First-principles data

1st TS for Ga-Sb cleavage with OH⁻(aq) as the etching species and the GaCl<sub>2</sub>(H<sub>2</sub>O)-SbH<sub>2</sub> cluster standing in for GaSb, 3 further explicit waters, etchant at 1 mol/L, hydrolysis; at this point: Ga-O forms and Ga-Sb breaks by ωB97M-V/SMD//B3LYP-D4 => Ga-Sb WBO (bond to leaving group) 0.28, intrinsic atomic orbital (IAO) charge on the Ga center 0.97 e, IAO charge on the leaving Sb -0.44 e, Wiberg index for the partially formed Ga-O bond 0.43